Simulation summary

Our DFT code (PBEsol) run on HfO2: polar orthorhombic HfO2 with 4 C and 1 N added, and 3 O removed, in charge state +1, structure 8e3c78 finished: relative energy (starting structure = 0) = -1.03 eV
PBE run on H2N–Si–Si–H dimers at −0.5% strain finished: strain and steric energy = 0.06 eV per dimer, ionization energy = 4.05 eV
VASP (PBE) run on La3Si5 on Si, 3/3 Sn in plane 1, doped to 3 × 10²⁰ cm⁻³ finished: depth of the Fermi level E_F inside the slab's energy bands = 0.00 eV, log₁₀ ρ_c (n-type) = -9.32 Ω cm², log₁₀(p-type contact resistivity ρ_c) = -8.57 Ω cm²
r²SCAN run on α-molybdenum disilicide (I4/mmm, No. 139) finished: net magnetization = 0.00 μB per atom
rev-vdW-DF2 run on 2H-tin disulfide (P3̄m1, No. 164) finished: net magnetization = 0.00 μB per atom
VASP (PBEsol) run on H in the Al matrix with 100 ppm Y solute at a temperature of 150 °C finished: migration barrier = 0.170 eV, binding energy at the trapping site = 0.282 eV, log10 of the apparent diffusion coefficient in m²/s = -8.963, decimal logarithm of the effective Sieverts solubility in mol·m⁻³·Pa^(−1/2) = -7.40
r²SCAN run on AcOsSi (P4/nmm) finished: enthalpy of formation = -0.62 eV per atom
r²SCAN run on triclinic Cs₄GeO₄ (P1̄, No. 2) finished: V/N = 24.4 Å³/atom
PBEsol run on monoclinic NdThP₃Se (P2₁/m, No. 11) finished: density ρ = 6.84 g/cc, DOS(E_F) = 0.12 per eV per atom
r²SCAN run on orthorhombic titanium diarsenide (TiAs₂) (Pnnm, No. 58), (110)-oriented surface finished: vacuum work function = 4.75 eV
r2SCAN+rVV10 run on (131)-oriented monoclinic Na₃Mg₂SbO₆ surface (C2/m, No. 12) finished: ionization potential (IP) = 4.84 eV
r²SCAN run on (210)-oriented B2 TmMg surface (Pm3̄m, No. 221) finished: vacuum work function = 3.39 eV
r2SCAN+rVV10 run on LaThNi2 (Pmmn) finished: enthalpy of formation = -0.34 eV per atom
r²SCAN run on AcRuSi (P4/nmm) finished: enthalpy of formation = -0.77 eV per atom
r2SCAN+rVV10 run on (001)-oriented orthorhombic LaRhGe surface (Pmmn, No. 59) finished: γ_surf = 0.66 J m⁻²
r²SCAN run on (001)-oriented tetragonal RbPd₂Ge₂ surface (I4/mmm, No. 139) finished: vacuum work function = 1.21 eV
HSE06 run on orthorhombic WOS₂ (Pmn2₁, No. 31) finished: calculated smallest direct band-gap energy E_g,dir = 1.49 eV
VASP (PBEsol) run on GaSe containing 10^18.25 P atoms/cm³, grown at 650 °C and anion richness 1 (0 = anion-poor, 1 = anion-rich) (remark: in holes, at the solubility limit) finished: log10 doping limit (cm⁻³) = 17.28
PBE-D3(BJ) run on AlAsO₄ with the LAU topology at 270 K and 1 bar finished: ΔE vs. quartz = 13.2 kJ/mol per T
r2SCAN+rVV10 run on (100)-oriented tetragonal CuGaSiSe₄ surface (I4̄, No. 82) finished: electron affinity (semilocal DFT) = 4.11 eV, ionisation potential from a semi-local functional = 6.04 eV
PBEsol run on hexagonal CaZnSi (P6₃/mmc, No. 194) finished: density ρ = 3.63 g/cc, DOS(E_F) = 0.18 per eV per atom
r2SCAN+rVV10 run on monoclinic LuCCl (C2/m, No. 12) finished: enthalpy of formation = -1.48 eV per atom
GW (G0W0 from r2SCAN) run on hexagonal lithium aluminate (LiAlO₂) (P6₃mc, No. 186) finished: calculated band-gap energy = 10.10 eV
r²SCAN run on (100)-oriented cubic MgNi₃B surface (Pm3̄m, No. 221), spin-restricted finished: γ_surf = 1.81 J m⁻²